Calculated properties

Q: What does optB86b-vdW give for CrFe2Co (I-4m2) (on the lattice of CrFe2Rh) (remark: doubtful)?
A: The magnetic moment is 0.8 μB/atom.

Q: What does HSE06 hybrid DFT give for K$_{2}$MnF$_{4}$ (Fmmm) (on the lattice of Rb2MnF4)?
A: The magnetic moment is 0.0 μB/atom.

Task: estimate the DFT (PBEsol) result for Cu4In3Sb (Cmmm).
Answer: formation energy 0.2 eV/atom

Task: estimate the PET-OMat-S (machine-learned potential) result for TiTcNiAl (F-43m) (remark: without LO-TO splitting).
Answer: highest zone-center phonon 315 cm-1

Task: estimate the r2SCAN meta-GGA result for Ba2MnB2O6 (C2/m) (spins ferromagnetic) (remark: doubtful).
Answer: electron effective mass 1.51 m_e

Task: estimate the DFT (PBEsol) result for CuInSnTeSe3 (P1) (-1.2% uniaxial strain along [010]).
Answer: energy relative to the unstrained cell 0.373 meV/atom and uniaxial stress, positive in tension -0.317 GPa

Task: estimate the optB88-vdW result for FeZn$_{12}$ (Im-3).
Answer: density of states within about 0.4 eV of the Fermi level 0.430 states/eV per atom, spin polarisation near the Fermi level -14.20 % and largest spin moment on one atom 1.756 μB

Q: What does HSE06 hybrid DFT give for Tl$_{4}$MnSnF$_{12}$ (R-3m) (at 6 GPa)?
A: The largest spin moment on one atom is 2.847 μB.